Computed values

According to r2SCAN+rVV10, Ti2AlC(0001) (P63/mmc) on a Bi2OS2(001) (P4/nmm) substrate (remark: this method failed a lab check: work of separation) has an interface separation energy of 3.72 J/m².
At the HSE06 + spin-orbit coupling level, the interface of In0.125Al0.75Ga0.125As with InAlP (In content 50%), (001) orientation, at the in-plane lattice constant of GaAs shows a conduction band offset E_c(In0.5Al0.5P) − E_c(In0.125Al0.75Ga0.125As) of -0.0865 eV, a valence band offset E_v(In0.125Al0.75Ga0.125As) − E_v(In0.5Al0.5P) of 0.419 eV, a calculated energy gap of In0.125Al0.75Ga0.125As of 1.87 eV and a calculated energy gap of In0.5Al0.5P of 2.20 eV.
At the r2SCAN+rVV10 level, Pm-3m Rb3AuO(110) on P42/mnm MgF2(100) shows an interface separation energy of 0.247 J/m², a minimum distance across the interface d_min of 2.85 Å and an interfacial dipole energy of -1.24 eV.
According to DFT-r2SCAN, the Pb–GaAs(001) interface has an interface energy E_int of 0.590 J/m².
At the r2SCAN+rVV10 with HSE06 band edges level, P63mc AlN(10-10) on P42/mnm SnO2(100), fit 2 shows a valence band offset E_v(AlN) − E_v(SnO2) of 1.79 eV and a conduction band offset E_c(AlN) − E_c(SnO2) of 4.58 eV.
According to DFT-r2SCAN, the Cu–AlGaAs2(001) interface has an interface energy E_int of 1.29 J/m².
According to r2SCAN+rVV10, ScS(100) (Fm-3m) on a CaF2(110) (Fm-3m) substrate has a minimum distance across the interface d_min of 2.31 Å and an interfacial dipole energy of 1.72 eV.
At the r2SCAN+rVV10 with HSE06 band edges level, Im-3m V(110) on I4/mmm Sr4P2O(001), fit 2 (remark: this method failed a lab check: a barrier's change between two metals on one substrate) shows a Schottky barrier Φ_n of -0.127 eV and a Schottky barrier Φ_p of 2.03 eV.
According to r2SCAN+rVV10, Pm-3m ZrRh3(110) on Fm-3m Co2FeAl(110) has an interface separation energy of 4.55 J/m², a minimum distance across the interface d_min of 2.45 Å and a contact potential difference Φ(ZrRh3) − Φ(Co2FeAl) of -0.368 eV.
According to r2SCAN+rVV10, LaPb3(100) (Pm-3m) on a Ca2Ge(001) (Pnma) substrate has a minimum distance across the interface d_min of 2.83 Å and an interfacial dipole energy of 1.53 eV.
According to r2SCAN+rVV10 with HSE06 band edges, IrTe2/1L MoSSe (S side down) (remark: this method failed a lab check: a barrier's change between two contacts, against spectra) has a Schottky barrier Φ_n of 0.568 eV and a Schottky barrier Φ_p of 1.38 eV.
According to a dielectric-dependent hybrid + spin-orbit coupling, the interface of PbSnO3 with CaSnO3, (001) orientation, at the in-plane lattice constant of SrSnO3 (remark: this method failed a lab check: barrier for electrons) has a conduction band offset E_c(CaSnO3) − E_c(PbSnO3) of 0.224 eV.
According to r2SCAN with hybrid band edges, the interface between Sc0.6Al0.4O1.5 and 4H-SiC (remark: a learned potential made the glass; this method failed a lab check: barrier for electrons) has an electron barrier height of 1.20 eV.
According to r2SCAN+rVV10, Mo2N(001) (I41/amd) on a Si(100) (Fd-3m) substrate has a minimum distance across the interface d_min of 1.82 Å and an interfacial dipole energy of -1.06 eV.
According to r2SCAN+rVV10, Li2O(111) (Fm-3m) on a HfO2(111) (Fm-3m) substrate has an interface separation energy of 0.387 J/m², a minimum distance across the interface d_min of 2.33 Å and an interfacial dipole energy of -0.319 eV.
According to r2SCAN+rVV10, HoRh(110) (Pm-3m) on a WC(10-10) (P-6m2) substrate has an interface separation energy of 3.93 J/m², a minimum distance across the interface d_min of 2.02 Å and a contact potential difference Φ(HoRh) − Φ(WC) of -1.77 eV.